Computed values

With r2SCAN+U+rVV10, we obtain for the (10-17) surface of LiCuO2 (R-3m) a surface energy of 1.22 J/m^2.
Calculations on the (111) surface of AlTiO3 (P-1) with r2SCAN meta-GGA yield an ionisation energy of 3.33 eV.